Simulation summary

MgPd₂O₃ [C2/m], keeping the MgNi₂O₃ lattice; PBEsol; density of states N(E) averaged over approximately EF ± 0.4 eV: 0.410 states/eV per atom; frequency of the highest optical mode at Γ in the computed cell: 594.9 cm⁻¹
CaFeCoSi₂ [I4̄m2]; rVV10; density of states N(E) averaged over approximately EF ± 0.4 eV: 0.682 states/eV per atom; mixing enthalpy with respect to I4/mmm CaFe₂Si₂ and I4/mmm CaCo₂Si₂: -9.079 meV/atom
Nb3MoS5Se3 [P3m1]; HSE06+D3(BJ); density of states N(E) averaged over approximately EF ± 0.4 eV: 0.454 states/eV per atom
Li₃Cu₂ [Fmmm]; vdW-DF-cx; density of states N(E) averaged over approximately EF ± 0.4 eV: 0.359 states/eV per atom
Fe2P-type Pt₂Ge [P6̄2m]; HISS; density of states N(E) averaged over approximately EF ± 0.4 eV: 0.159 states/eV per atom
ScGe [P21/m]; r2SCAN; density of states N(E) averaged over approximately EF ± 0.4 eV: 0.473 states/eV per atom
NbO2 [Pa-3]; MS-PBEl; density of states N(E) averaged over approximately EF ± 0.4 eV: 0.779 states/eV per atom
HfMgB4 [P6/mmm], 2 + 2 superlattice; PBEsol; density of states N(E) averaged over approximately EF ± 0.4 eV: 0.142 states/eV per atom